First-principles data

1. AgAuYCa (F-43m, No. 216), (110) surface, 10.1 Å film: DFT (PBEsol) vacuum work function 3.09 eV
2. AlGaSe2, Bi at the Se position (next to 3 Ga) in a sheet, 12.5% Bi: N12 (remark: doubtful) vacuum work function 4.63 eV